Calculated properties

r²SCAN run on Si, Al at an interstitial site, charge +2, Td symmetry, atom: the defect's Al, with 10 Si as neighbours finished: on-site force constant along the stiffest axis (all other atoms fixed) = 7.58 eV/Å², second-largest eigenvalue of the single-atom Hessian (all other atoms frozen) = 7.52 eV/Å², on-site force constant along the softest direction (all other atoms fixed) = 7.48 eV/Å²
r²SCAN run on GaP, N atom occupying a P lattice site neighboring an O atom occupying a P lattice site, charge +1, Cs symmetry, atom: the defect's O, with 3 Ga as neighbours finished: on-site force constant along the stiffest axis (all other atoms fixed) = 9.68 eV/Å², second-largest eigenvalue of the single-atom Hessian (all other atoms frozen) = 9.43 eV/Å², on-site force constant along the softest direction (all other atoms fixed) = 4.02 eV/Å²
r²SCAN run on alpha-Al2O3 (space group R-3c), N atom occupying an O lattice site neighboring Cu at an interstitial site, charge 0, C1 symmetry, atom: the defect's N, with 4 Al and 1 Cu as neighbours finished: on-site force constant along the stiffest axis (all other atoms fixed) = 33.6 eV/Å², second-largest eigenvalue of the single-atom Hessian (all other atoms frozen) = 26.6 eV/Å², on-site force constant along the softest direction (all other atoms fixed) = 18.0 eV/Å²
r²SCAN run on hexagonal GeO2, Al atom occupying a Ge lattice site neighboring a N atom occupying an O lattice site, charge +1, C1 symmetry, atom: the defect's N, with 1 O, 1 Ge and 1 Al as neighbours finished: on-site force constant along the stiffest axis (all other atoms fixed) = 43.4 eV/Å², second-largest eigenvalue of the single-atom Hessian (all other atoms frozen) = 21.4 eV/Å², on-site force constant along the softest direction (all other atoms fixed) = 6.86 eV/Å²
r²SCAN run on GaN, S atom occupying a N lattice site neighboring a Zn atom occupying a Ga lattice site, charge 0, Cs symmetry, atom: the defect's S, with 3 Ga and 1 Zn as neighbours finished: on-site force constant along the stiffest axis (all other atoms fixed) = 17.8 eV/Å², second-largest eigenvalue of the single-atom Hessian (all other atoms frozen) = 17.4 eV/Å², on-site force constant along the softest direction (all other atoms fixed) = 14.6 eV/Å²
r²SCAN run on hexagonal BN, B-on-N antisite defect neighboring H at an interstitial site, at the measured lattice, charge 0, Cs symmetry, atom: the defect's H, with 2 B as neighbours finished: on-site force constant along the stiffest axis (all other atoms fixed) = 19.0 eV/Å², second-largest eigenvalue of the single-atom Hessian (all other atoms frozen) = 7.30 eV/Å², on-site force constant along the softest direction (all other atoms fixed) = 2.11 eV/Å², H − D isotopic difference in harmonic zero-point vibrational energy (ZPVE) = 78 meV
r²SCAN run on diamond-cubic Ge (space group Fd-3m), Al on Ge's site next to N on Ge's site, at the measured lattice, charge -2, Cs symmetry, atom: the defect's N, with 1 Al and 2 Ge as neighbours (remark: the cell may be too small) finished: on-site force constant along the stiffest axis (all other atoms fixed) = 18.6 eV/Å², second-largest eigenvalue of the single-atom Hessian (all other atoms frozen) = 16.7 eV/Å², on-site force constant along the softest direction (all other atoms fixed) = 2.48 eV/Å²
r²SCAN run on HfO2 (space group Pca21), vacancy of O next to interstitial H, charge -3, at a 3-fold site of O, C1 symmetry, atom: the defect's H, with 3 Hf and 2 O as neighbours (remark: the structure may be metastable in r2SCAN) finished: on-site force constant along the stiffest axis (all other atoms fixed) = 12.8 eV/Å², second-largest eigenvalue of the single-atom Hessian (all other atoms frozen) = 5.11 eV/Å², on-site force constant along the softest direction (all other atoms fixed) = 2.47 eV/Å², H − D isotopic difference in harmonic zero-point vibrational energy (ZPVE) = 69 meV
r²SCAN run on hafnon (HfO4Si), N atom occupying an O lattice site neighboring a Si-on-Hf antisite defect, charge 0, Cs symmetry, atom: the defect's Si, with 5 O, 1 N and 1 Si as neighbours (remark: may depend on the cell's size and k-points) finished: on-site force constant along the stiffest axis (all other atoms fixed) = 21.7 eV/Å², second-largest eigenvalue of the single-atom Hessian (all other atoms frozen) = 21.0 eV/Å², on-site force constant along the softest direction (all other atoms fixed) = 11.6 eV/Å²
r²SCAN run on SeZn, Cl atom occupying a Se lattice site neighboring a N atom occupying a Se lattice site, charge 0, Cs symmetry, atom: the defect's N, with 4 Zn as neighbours finished: on-site force constant along the stiffest axis (all other atoms fixed) = 16.6 eV/Å², second-largest eigenvalue of the single-atom Hessian (all other atoms frozen) = 14.1 eV/Å², on-site force constant along the softest direction (all other atoms fixed) = 12.5 eV/Å²
r²SCAN run on 2H-MoS2 (space group P6_3/mmc), C atom occupying a S lattice site neighboring a Re atom occupying a Mo lattice site, 2H polytype, at the measured lattice, charge 0, Cs symmetry, atom: the defect's C, with 1 Re and 2 Mo as neighbours finished: on-site force constant along the stiffest axis (all other atoms fixed) = 15.2 eV/Å², second-largest eigenvalue of the single-atom Hessian (all other atoms frozen) = 15.0 eV/Å², on-site force constant along the softest direction (all other atoms fixed) = 14.0 eV/Å²
r²SCAN run on CdTe, Cl atom occupying a Te lattice site neighboring a missing Cd atom, charge -1, C3v symmetry, atom: the defect's Cl, with 3 Cd as neighbours finished: on-site force constant along the stiffest axis (all other atoms fixed) = 2.35 eV/Å², second-largest eigenvalue of the single-atom Hessian (all other atoms frozen) = 2.33 eV/Å², on-site force constant along the softest direction (all other atoms fixed) = 1.12 eV/Å²